First-principles data

formula, space group, method, remark, formation energy [eV per atom]
LuCuSe2, Pnma, PET-OMat-S (machine-learned potential), -, -1.2
TiNb₄CN₄, "P3m1, #156", HSE06, doubtful: it includes the strain energy of another functional's geometry, -1.1
KGeO₂H, "Cmcm, #63", r2SCAN, -, -1.0
Sc₂GeTe₄, "C2/m, #12", r2SCAN, -, -1.0
SrSbH, "R3m, #160", r2SCAN, -, -0.7
Mg₃Hg₃Zn₂O₈, "P4mm, #99", HSE06, -, -1.3
Ti₄Si₂CN, "P-3m1, #164", HSE06, -, -1.1
Hf₂CAs, "P6₃/mmc, #194", LAK, -, -1.0
LaZnGaAl2, Imm2, mBEEF, doubtful: it includes the strain energy of another functional's geometry, -0.5
Nb₂Zn, "P4/nmm, #129", MACE-MPA-0 (machine-learned potential), -, 0.0
CsRbCa₂P₂, "P4mm, #99", PET-OMat-S (machine-learned potential), -, -0.8
Fr₂AgAu₅S₄, "P-1, #2", HSE06, doubtful: it includes the strain energy of another functional's geometry, -0.5
BeZn₃Te₄, "P3m1, #156", r2SCAN+rVV10, doubtful: it includes the strain energy of another functional's geometry, -0.5
Ag4TeSe, P4mm, HSE06, -, -0.2
Cu2MnSnOSe3, Cm, HSE06, -, -0.7
Sc₂Ga₃AlN₆, "Cmmm, #65", PET-OMAD-S (machine-learned potential), -, -0.9